Simulation summary

Crystal, Space group, System, Method, Remark, Result
antipolar o-ZrO2 (Pbca) with uncompensated V_O on 4.69% of O sites, -, unstrained Zr32O61 supercell, DFT (PBEsol), not checked against measurements, computed E_gap (counting any defect levels) 1.0 eV
MoO2I2* + Al* → MoO2I* + AlI* on Mo(321) predosed to 5.4 Al per nm², -, 1.11 nm² surface supercell, rev-vdW-DF2, this method missed its lab check on clean surfaces' barriers; it may split as it lands, reaction barrier referenced to the separately adsorbed reactants 0.16 eV
β-Si3N4, P63/m, "interstitial Fe, charge +2, spin 2, about Ci symmetry, nucleus: Si with 4 N at 1.70 to 1.77 Å, 2.83 Å from the atom with the most spin, mean of 2 alike, the lower in isotropic coupling's size of 2 such", DD-PBE0 on HSE06 geometries, the isotropic part lacks core polarization, ²⁹Si Fermi contact term 0.20 MHz; anisotropic part b of the silicon-29 hyperfine interaction (where A∥ = a + 2b) -0.64 MHz
a-Ga-Zn-O (cation ratio Ga:Zn = 5:1), -, "O atom (bonded to 2 Ga and 1 Zn at 1.84 to 2.03 Å) (the higher in coupling of 2 such), sample 2, generated by quenching, no defect introduced", r2SCAN meta-GGA, "such values missed their lab check; a learned potential made the glass; the sign means little, as η is near 1", NQCC C_Q for ¹⁷O 2.32 MHz; asymmetry parameter η of the electric field gradient tensor 0.90